## δ-Ni$_{2}$Al$_{3}$, (10$\bar{1}$0)-oriented surface, terminated by Al over NiAl
r2SCAN results
work function φ: 3.98 eV

## Pu$_{2}$Pt$_{2}$In in P4/mbm, #127, (110)-oriented surface, terminated by a half layer of In over Pu
r2SCAN results
work function φ: 3.74 eV

## Ti$_{4}$C$_{3}$N in R$\bar{3}$m, #166, (0001)-oriented surface, terminated by a half layer of N over Ti
r2SCAN results
work function φ: 5.17 eV

## PdSi$_{2}$ in Cmce, #64, (001)-oriented surface, terminated by Si over 2 Pd
r2SCAN results
work function φ: 4.76 eV

## NaBe4SbO7 in P63mc, (10-10) surface, ending in half a plane of O over NaBeSbO
r2SCAN results
vertical relaxation of surface oxygen (negative towards the centre of the slab): 0.01 Å

## Zn3Mo2O9 in P21/m, Mo on Zn's site, site 2e at 0.35 0.25 0.2, in the growth that favours it most
r2SCAN with HSE06 band edges results
remark: further charges may be stable
formation energy ΔE$_{f}$ with the Fermi level at the center of the bandgap: 1.67 eV

## LN-type ZnSnO$_{3}$, self-trapped electron polaron
r2SCAN results
remark: no self-trapped carrier was found
stabilisation energy of the self-trapped state: 0.00 eV

## sinoite (Si$_{2}$N$_{2}$O), F-O pair (F$_{\mathrm{O}}$–O$_{\mathrm{N}}$)
HSE06 results
remark: some electrons of O_N(-3) may be the host's own
pair binding energy for n-type limit, E$_{F}$ = E$_{c}$ (energy released on pairing): -0.41 eV

## ordered In$_{0.75}$Ga$_{0.25}$P in P$\bar{4}$3m, #215, P-on-In antisite defect, growth conditions most conducive to defect formation
r2SCAN with HSE06 band edges results
formation energy ΔE$_{f}$ with the Fermi level at the center of the bandgap: 1.55 eV

## C$_{12}$H$_{12}$CdI$_{2}$N$_{6}$ in P$\bar{1}$, #2, (11$\bar{1}$)-oriented surface, terminated by 2 H over 2 H and C$_{2}$I, from the bulk band edges
r2SCAN+rVV10 results
ionization potential (IP): 5.90 eV

## orthorhombic Sc$_{2}$W$_{3}$O$_{12}$, H in an interstitial position, growth conditions most conducive to defect formation
r2SCAN with HSE06 band edges results
energy of formation for net charge +1 with the electron chemical potential at the VBM: -2.35 eV
energy of formation for net charge 0 with the electron chemical potential at the VBM: 2.13 eV
energy of formation for net charge -1 with the electron chemical potential at the VBM: 6.39 eV

## C, interstitial Ti (Ti$_{\mathrm{i}}$) diffusion, diamond-cubic, q=0
HSE06 results
migration energy for three-dimensional diffusion: 1.40 eV

## Te$_{2}$SO$_{7}$ in Pmn2$_{1}$, #31, Te-site vacancy, growth conditions most conducive to defect formation
r2SCAN+rVV10 with HSE06 band edges results
remark: further charges may be stable; The perfect crystal gains by a distortion that a defect or a carrier set off in another calculation, so it is probably unstable at 0 K, and these numbers are for the undistorted form
formation energy ΔE$_{f}$ with the Fermi level at the center of the bandgap: 1.18 eV

## fcc Pb, (110)-oriented surface, terminated by a half layer of Pb over Pb
r2SCAN results
half the trace of the surface stress tensor (tensile positive): 0.2 N/m

## orthorhombic Cu$_{3}$Ge, (010)-oriented surface, terminated by a half layer of CuGe over 2 Cu
r2SCAN results
vertical relaxation of surface copper (negative towards the centre of the slab): -0.22 Å
vertical relaxation of surface germanium (negative towards the centre of the slab): -0.13 Å

## Ti$_{2}$Ni in Fd$\bar{3}$m, #227, (110)-oriented surface, terminated by 0.5 Ni (out of Ti$_{2}$Ni) over Ti$_{3}$Ni$_{2}$
r2SCAN results
work function φ: 4.01 eV

## CoSn2 in I4/mcm, (101) surface, ending in Sn over Co
r2SCAN results
work function φ: 4.33 eV

## Bi4(P2Se6)3 in P-1, As on Se's site, site 2i at 0.39 0.83 0.93, in the growth that favours it most
r2SCAN+rVV10 with HSE06 band edges results
formation energy ΔE$_{f}$ with the Fermi level at the center of the bandgap: 0.97 eV

## HfSnSi2O7 in C2, O vacancy, site 4c at 0.14 0.19 0.26
r2SCAN with HSE06 band edges results
(2+/0) charge transition level above the VBM: 1.91 eV
(2+/0) charge transition level below the CBM: 2.26 eV
(0/−) charge transition level above the VBM: 2.48 eV
(0/−) charge transition level below the CBM: 1.68 eV
(−/2−) charge transition level above the VBM: 3.85 eV
(−/2−) charge transition level below the CBM: 0.31 eV

## TiSi$_{0.5}$B$_{0.5}$ in Pnma, #62, disordered solid solution
r2SCAN results
V/N: 12.7 Å³/atom

## Zn(N$_{3}$)$_{2}$ in P2$_{1}$/c, #14, O-on-N substitution, 4e (0.16, 0.54, 0.67), μ$_{i}$ from equilibrium with the host's decomposition phases
r2SCAN+rVV10 with HSE06 band edges results
energy of formation for net charge +1 with the electron chemical potential at the VBM: 0.25 eV
energy of formation for net charge 0 with the electron chemical potential at the VBM: 2.20 eV
energy of formation for net charge -1 with the electron chemical potential at the VBM: 3.61 eV

## ordered ZnTe$_{0.5}$Se$_{0.5}$ in R3m, #160, H in an interstitial position, growth conditions most conducive to defect formation
r2SCAN+rVV10 with HSE06 band edges results
energy of formation for net charge +1 with the electron chemical potential at the VBM: 1.43 eV
energy of formation for net charge 0 with the electron chemical potential at the VBM: 2.73 eV
energy of formation for net charge -1 with the electron chemical potential at the VBM: 3.08 eV

## Ta$_{2}$Pt$_{3}$Se$_{8}$ in Pbam, #55, Pt self-interstitial, growth conditions most conducive to defect formation
r2SCAN with HSE06 band edges results
energy of formation for net charge +2 with the electron chemical potential at the VBM: 1.94 eV
energy of formation for net charge +1 with the electron chemical potential at the VBM: 1.54 eV
energy of formation for net charge 0 with the electron chemical potential at the VBM: 2.04 eV
energy of formation for net charge -1 with the electron chemical potential at the VBM: 3.54 eV
energy of formation for net charge -2 with the electron chemical potential at the VBM: 5.11 eV

## Zn$_{3}$O(SO$_{4}$)$_{2}$ in P2$_{1}$/m, #11
r2SCAN with HSE06 band edges results
remark: only lower bounds
p-type doping limit above the VBM: 1.46 eV
depth of the n-type pinning level below E$_{C}$: 1.71 eV

## ordered Mg$_{0.5}$Cd$_{0.25}$Zn$_{0.25}$O in I$\bar{4}$2m, #121, O-site vacancy, growth conditions most conducive to defect formation
r2SCAN with HSE06 band edges results
remark: further charges may be stable
energy of formation for net charge +2 with the electron chemical potential at the VBM: -1.45 eV
energy of formation for net charge +1 with the electron chemical potential at the VBM: 0.09 eV
energy of formation for net charge 0 with the electron chemical potential at the VBM: 1.83 eV

## ZrPtAl in P$\bar{6}$2m, #189, (0001)-oriented surface, terminated by Zr$_{3}$Pt over Pt$_{2}$Al$_{3}$
r2SCAN results
work function φ: 4.05 eV

## AgMn$_{4}$O$_{8}$ in I4/m, #87
r2SCAN+U results
μ_0M_s: 1.10 T
spin polarization at the Fermi level: 100 %

## Fe2O2(TeO3) in P21/c, (10-1) surface, ending in O over O and Fe
r2SCAN+U results
sphere-integrated magnetic moment of the topmost iron atoms: 3.63 Bohr magnetons

## Bi$_{4}$GeTe$_{7}$ in P$\bar{3}$m1, #164, neutral Te-site vacancy, 2c position, (x, y, z) = (0, 0, 0.22), tellurium-rich environment
r2SCAN+rVV10 results
defect formation enthalpy ΔH$_{f}$: 1.62 eV

## C$_{12}$H$_{8}$N$_{4}$S$_{4}$Zn in C2/c, #15, (110)-oriented surface, terminated by H over S (out of CS), S, C (out of CS), S and C
r2SCAN+rVV10 results
vertical relaxation of surface hydrogen (negative towards the centre of the slab): -0.15 Å

## CsNa$_{2}$BO$_{3}$ in Pmmn, #59, (010)-oriented surface, terminated by Na over CsBO$_{3}$
r2SCAN results
half the trace of the surface stress tensor (tensile positive): -0.3 N/m

## Ba$_{3}$FeN$_{3}$ in P6$_{3}$/m, #176, (0001)-oriented surface, terminated by Ba$_{3}$FeN$_{3}$ over Ba$_{3}$FeN$_{3}$, from the bulk band edges
HSE06 results
electron affinity χ: 1.71 eV